First-principles data

crystal; symmetry; case; functional; remark; result
near-interface V_In at the cation-terminated In0.5Ga0.5As(001)/Al2O3 interface; -; In0.5Ga0.5As side of interface 2 between the lower cation-terminated In0.5Ga0.5As(001) surface and Al2O3, depth 0.3 Å, site bonded to 2 As and 3 O; HSE06; one site in one model; "net magnetic moment (spin only) in charge state +2 1 μB; shortest O-As internuclear distance across the vacancy with the defect in charge state +2 1.76 angstrom; largest atomic Hirshfeld spin population, on As, charge state +2 0.63 μB"
CuAu-I ordered InGaAs2; P-4m2; S on As's site next to a vacancy of Ga, an ordered alloy, in its lowest form at each charge; HSE06; not checked against measurements; "E(2-/-) - E_VBM 0.36 eV; linear pressure coefficient of ε(-1/-2) − E_VBM -14 meV/GPa; pressure coefficient of EC − ε(-1/-2) 118 meV/GPa"
rhodium; Fm-3m, no. 225; random substitution of rhodium by copper, concentration of 5.8 per 100 host sites; r2SCAN on PBEsol geometries; -; electronic density of states at the Fermi energy, N(EF) 1.2 states/(eV atom)
ditungsten carbide; P-31m, no. 162; Pt diffusing by the vacancy mechanism, W-substitutional, in a pair with V_W, rich limits at Δμi = 0 or zero vacancy formation energy, whichever is reached first, without other compounds; RPBE on r2SCAN geometries; "the same calculation in r2SCAN missed its lab check; diffusion in real samples may be far faster"; "activation energy of diffusion with equilibrium vacancies, W-rich 3.95 eV; activation energy of diffusion with equilibrium vacancies, C-rich 3.90 eV"
hafnium silicate; I41/amd, no. 141; H at an interstitial site complexed with Si-site Al, lowest formation energy configuration for each q; HSEsol; not checked against measurements; "defect relaxation volume for q = 0 5.3 Å^3; rate of change of formation energy with (001) in-plane biaxial tensile strain at charge 0 -63 meV/%; minimum ∂E_form/∂ε over orientations, uniaxial tension along [100] with lateral relaxation, charge state 0 -60 meV/%; rate of change of the formation energy with uniaxial-stress tensile strain along [100], q = 0, highest value over orientations 0 meV/%"
transition state of the gas-phase protolysis Pt(CH3)3Cp + CH3CH2OH → Pt(CH3CH2O)(CH3)2Cp + CH4; -; on the singlet surface; ωB97X-D3(BJ); -; "bond-breaking Pt···C distance 2.34 angstrom; Mayer bond order of the scissile platinum–carbon bond 0.43; bond-breaking H···O distance 1.33 angstrom; Mayer bond order of the scissile hydrogen–oxygen bond 0.34; r(Pt–O) for the bond being formed 2.16 angstrom; Mayer's bond order for the nascent platinum-oxygen bond 0.36"
a-InGaZnO (In:Ga:Zn = 1:3:6); -; "Zn atom (with a share of the trapped electrons; neighbours O at 1.99, 2.05 and 2.05 Å; nearest metal Zn at 2.51 Å; 4.37 Å from the defect) at interstitial H (charge -1; as a hydroxyl; nearest metals Zn at 2.5 Å, Ga at 2.5 Å, Zn at 2.5 Å, Ga at 2.7 Å and Zn at 3.0 Å)"; HSE06 on r2SCAN geometries; "such values missed their lab check; a learned potential made the glass; metals trap two of the electrons, and in HSE06 such forms are almost never as stable as charge +1; includes a lasting rearrangement of the glass"; "nuclear quadrupole coupling constant C_Q of ⁶⁷Zn 7.4 MHz; asymmetry parameter of the nuclear quadrupole interaction 0.61"
the reaction 9/4 Pt(s) + O3(g) → 3/4 Pt3O4(s); -; -; rev-vdW-DF2; not checked against measurements; "ΔE_rxn (electronic) -4.14 eV; Gibbs free energy change at 200 °C for gaseous reactants and products each at 1 bar -3.08 eV; Gibbs free energy change at 300 °C for gaseous reactants and products each at 1 bar -2.87 eV; Gibbs free energy change at 400 °C for gaseous reactants and products each at 1 bar -2.67 eV"
bare Ta(110); -; "Si atom (in SiH; bonded to H, and to 4 Ta of the surface) of reacted SiH2I2 (split into SiH (on Ta), H (on Ta) and 2 × I (on Ta)), coverage 0.81 per nm²"; r2SCAN on r2SCAN+rVV10 geometries; other products may be lower; "ground-state Bader charge of Si -0.05 e; net Bader charge of the core-ionized silicon atom, core-hole charge included -0.62 e; adsorbate's uptake of Bader electrons in response to core ionisation (overstates the charge transfer) 1.24"
polar orthorhombic (Pca21) HfO2 with Y on 12.5% of the cation sites and compensating vacancies on 3.12% of the O sites; -; (001) film at -2% biaxial strain, one quasi-random Hf28Y4O62 cell, lowest unconstrained path found for polarization reversal in 32 formula units; HSE06 on r2SCAN+rVV10 geometries; not checked against measurements; ferroelectric switching energy barrier 35.4 meV per formula unit
non-crystalline In-Zn oxide of metal composition In:Zn = 5:1; -; "O atom (bonded to 3 In; 3.97 Å from the defect) at interstitial H (charge +1; as a hydroxyl; nearest metals Zn at 2.4 Å, In at 2.6 Å, In at 2.7 Å, In at 3.0 Å and In at 3.1 Å)"; LAK on r2SCAN geometries; "such values missed their lab check; a learned potential made the glass"; nuclear quadrupole coupling constant C_Q of ¹⁷O -4.82 MHz
4H-silicon carbide; -; C-site F complexed with Si-site B, 4H polytype, charge +1, spin 1/2, on the hexagonal site of Si and the quasi-cubic site of C, about C1 symmetry, nucleus: F with 2 Si at 1.83 to 1.85 Å, part of the defect, 2.57 Å from the atom with the most spin; PBEsol on HSE06 geometries; "this charge is never the stable one; in a test radical the isotropic part was over 25% off the all-electron value"; "a_iso(¹⁹F) 1461 MHz; ¹⁹F dipolar hyperfine coupling T (A∥ = A_iso + 2T) 42.9 MHz"